First-principles data

## Hf₂Mo₃Si₄ in P2₁/c, no. 14, (010) surface, 6.7 Å film
r2SCAN+SOC results
density of states within about 0.2 eV of the Fermi level: 0.472 states/eV per atom

## Ca₄Mg in P4̄2₁c, no. 114
DFT-PBEsol results
density of states within about 0.2 eV of the Fermi level: 1.254 states/eV per atom
shear modulus (Hill average): 6.99 GPa
Young's modulus (Hill average): 18.67 GPa
elastic constant C11: 31.50 GPa
elastic constant C12: 14.05 GPa
elastic constant C13: 13.20 GPa

## TiNbC in R3m, no. 160
DFT-r2SCAN results
density of states within about 0.2 eV of the Fermi level: 0.701 states/eV per atom
mean Fermi velocity: 3.477 10⁵ m/s

## Sr₂LaRh in R3m, no. 160, (112̄0) surface, 10.4 Å film
DFT-r2SCAN results
density of states within about 0.2 eV of the Fermi level: 0.810 states/eV per atom

## TiTaNi₂Si₂ in Amm2, no. 38, (010) surface, 7.9 Å film
DFT-PBEsol results
density of states within about 0.2 eV of the Fermi level: 0.782 states/eV per atom

## Ti₂In₅ in P4/mbm, no. 127, (100) surface, 14.9 Å film
DFT (LDA) results
density of states within about 0.2 eV of the Fermi level: 0.901 states/eV per atom

## Mg₅Y in P4/mmm, no. 123, (101) surface, 10.0 Å film
DFT-HSE06 results
density of states within about 0.2 eV of the Fermi level: 0.613 states/eV per atom

## Sc₃CuAl₂ in P4/mmm, no. 123, (101) surface, 6.1 Å film
DFT-HSE06 results
density of states within about 0.2 eV of the Fermi level: 0.575 states/eV per atom

## NiAu₂In in I4/mmm, no. 139, (100) surface, 8.1 Å film
DFT-HSE06 results
remark: doubtful
density of states within about 0.2 eV of the Fermi level: 0.390 states/eV per atom

## NbMo3S4Se4 in Cm, sheet, 1 layer
r2SCAN+D3(BJ) results
density of states within about 0.2 eV of the Fermi level: 0.292 states/eV per atom

## AuCu₂NiSn₂ in C2/m, no. 12, (100) surface, 19.5 Å film
HSE03 results
density of states within about 0.2 eV of the Fermi level: 0.320 states/eV per atom

## CaRhSn₂ in Cmcm, no. 63
DFT (LDA) results
density of states within about 0.2 eV of the Fermi level: 0.432 states/eV per atom

## CaMgCu in P4/nmm, (100) surface, 4.2 Å film
r2SCAN+D3(BJ) results
remark: doubtful
density of states within about 0.2 eV of the Fermi level: 0.498 states/eV per atom

## Ru₃CoAl₄ in I4/mmm, no. 139
r2SCAN+rVV10 results
density of states within about 0.2 eV of the Fermi level: 0.601 states/eV per atom

## Mg₂LaInSi in I4mm, no. 107
DFT-r2SCAN results
density of states within about 0.2 eV of the Fermi level: 0.538 states/eV per atom

## NiAgCu₂Al₆ in Cm, no. 8, (010) surface, 6.2 Å film
DFT-PBEsol results
remark: doubtful
density of states within about 0.2 eV of the Fermi level: 0.338 states/eV per atom

## Ti₂AlC in R3m, no. 160, (112̄0) surface, 4.5 Å film
DFT-PBEsol results
density of states within about 0.2 eV of the Fermi level: 0.922 states/eV per atom

## PtAl₄Ge in P4/mmm, no. 123
MS1 results
density of states within about 0.2 eV of the Fermi level: 0.226 states/eV per atom

## Au₂Ag₃, (100)-oriented film, about 10 Å thick, with Zn for the outermost Ag
DFT-r2SCAN results
density of states within about 0.2 eV of the Fermi level: 0.302 states/eV per atom

## SrNi₂Ge in R3̄m, no. 166, (112̄0) surface, 4.1 Å film
DFT-PBEsol results
density of states within about 0.2 eV of the Fermi level: 0.492 states/eV per atom

## Y₅Au₄Al in P4/mmm, no. 123
DFT-PBEsol results
density of states within about 0.2 eV of the Fermi level: 0.590 states/eV per atom

## Ni₃InAl₂ in P4/mmm, no. 123, (110) surface, 8.3 Å film
DFT-r2SCAN results
density of states within about 0.2 eV of the Fermi level: 0.462 states/eV per atom

## Y3GeTe2 in Immm, (100) surface, 6.3 Å film
DFT-r2SCAN results
density of states within about 0.2 eV of the Fermi level: 0.664 states/eV per atom

## Au₃Cu in I4/mmm, no. 139, (100) surface, 7.9 Å film
DFT-r2SCAN results
density of states within about 0.2 eV of the Fermi level: 0.306 states/eV per atom

## Sc₄Rh₂CoPd in R3̄m, no. 166, (101̄0) surface, 6.5 Å film
DFT (LDA) results
density of states within about 0.2 eV of the Fermi level: 0.694 states/eV per atom

## niobium in Cccm, no. 66, (001) surface, 7.2 Å film
HSE12s+SOC results
density of states within about 0.2 eV of the Fermi level: 1.243 states/eV per atom

## MgY₃Pd₂CuAl₂ in Amm2, no. 38, (010) surface, 6.2 Å film
r2SCAN+rVV10 results
density of states within about 0.2 eV of the Fermi level: 0.692 states/eV per atom

## ZrNiAl-type LaPdSn
DFT-PBEsol results
density of states within about 0.2 eV of the Fermi level: 0.310 states/eV per atom

## Mg₂YAu in Cmcm, no. 63, (100) surface, 10.9 Å film
r2SCAN+SOC results
density of states within about 0.2 eV of the Fermi level: 0.620 states/eV per atom

## MoPt in P4/mmm, no. 123, (101) surface, 9.0 Å film
BEEF-vdW results
density of states within about 0.2 eV of the Fermi level: 1.054 states/eV per atom

## CoPt₂Ni in R3̄m, no. 166
r2SCAN+rVV10 results
density of states within about 0.2 eV of the Fermi level: 0.808 states/eV per atom
mean Fermi velocity: 4.268 10⁵ m/s
spin polarisation near the Fermi level: -57.16 %
largest spin moment on one atom: 2.074 μB

## Pd₄Au₃Sn₂ in C2/m, no. 12, (010) surface, 6.2 Å film
r2SCAN+D3(BJ) results
remark: doubtful
density of states within about 0.2 eV of the Fermi level: 0.333 states/eV per atom